Within GGA-PBEsol, carbon on the nitrogen site (site 2 of 4) in Ga6AlN7 (space group I-4m2) (14.3% C doping) (remark: doubtful) is found to have a calculated largest energy gap near the Fermi level of 0.741 eV.

A neutral gallium antisite on the titanium site in TiPt2Ga (space group Pmmn) (32-atom host supercell) was studied in HISS, where its average DOS within approximately ±0.4 eV of the Fermi level equals 0.354 states/eV per atom.

A neutral Ru-on-Al antisite (site 1 of 3) in Ru4FeAl5 (space group P4/mmm) (40-atom cell, from the pure elements) was studied in SevenNet-0 (machine-learned potential), where its E_f equals 2.02 eV.

Within PET-OMat-S (machine-learned potential), In8NAs7 (space group R3) is found to have a Debye characteristic temperature from elastic data of 226.9 K.

Within HISS, a (1 1 0)-oriented surface of Y2PdAg (space group P4/mmm) (19.8 Å thick) is found to have a calculated band-gap energy of 0.00 eV.

Within HISS, a (0 0 1)-oriented surface of SbVO4 (space group P21/c) (7.7 Å thick) (remark: not the ground state; doubtful: it includes the strain energy of another functional's geometry) is found to have a surface energy of 2.08 J m-2.

Within GGA-PBEsol, Mg2In3MnS8 (space group R-3m) is found to have an average DOS within approximately ±0.4 eV of the Fermi level of 0.170 states/eV per atom, a spin polarization near the Fermi level of 65.43 % and a maximum site-projected spin moment of 3.651 Bohr magnetons.

Within r²SCAN, an ultrathin sheet of TiP2O6F2 (space group P-3m1) (layer count 3) is found to have an EA of 5.30 eV.